r²SCAN run on ordered Cd0.8Hg0.2S0.8Te0.2 (Imm2, orthorhombic) finished: volume = 27.3 Å³/atom
r²SCAN run on Sr2SH2 (P-3m1, trigonal) finished: volume = 21.2 Å³/atom